Simulation summary

We ran a fit to the RPA's screening (on r²SCAN's bands) on K2O in C2/m and found that its inverse screening length is 1.04 Å⁻¹.